First-principles data

At the HSE06@PBE level, a 2D slab of Ge2CO2 in I-4m2 (1 layer) shows a calculated band gap of 3.05 eV.
At the DFT (PBEsol) level, ordered Sc0.8In0.2N(100) surface in C2/m (13.8 Å film) shows an electron work function of 3.46 eV.
At the rSCAN level, Sb2SeTe2(010) surface in Pm (14.7 Å film) shows an ionization potential (IP) of 5.09 eV.
According to DFT (LDA), a 2D slab of MoWNbS6 in Cm (1 layer) has an electron work function of 6.06 eV.